Computed values

WO3 [Pmn21], (010) surface, on: cation by DFT (r2SCAN) -> H2O adsorption energy at a metal or metalloid cation site -0.93 eV, NH3 adsorption energy at a metal or metalloid cation site -1.27 eV, cation-site adsorption energy of H2O relative to that of NH3 0.34 eV
triclinic Ni(BF4)F [P-1] by r2SCAN+U+rVV10 -> largest site-resolved magnetic moment 1.73 μB, magnetic polarization J 0.00 T, ferromagnetic stabilization energy relative to the lowest competing magnetic order -7 meV per magnetic atom
orthorhombic HfOsN4 [Cmcm] by hybrid DFT (HSE06) -> calculated bandgap energy 1.02 eV
ReAu11Bi6Sb12Te6 [P-3], (10-11) surface by the study of adsorption in HSE06 (starting from r2SCAN's structures) -> E_ads of COOH (HSE06) -0.74 eV, E_ads(COOH) − E_ads(HCOO) (HSE06) 0.09 eV, E_ads of HCOO (HSE06) -0.83 eV